First-principles data

Cu2NiNb (#99) by MACE-MPA-0 (machine-learned potential) (remark: doubtful: it relaxed to a cell whose proportions differ from the given one's by over 8%) -> volume 13 Å³ per atom